1. BiSn6Ir5 in I4mm: r2SCAN G 67 GPa, Young's modulus E 175 GPa
2. WSi2N4 in P6_3/mmc: r2SCAN G 83 GPa, Young's modulus E 199 GPa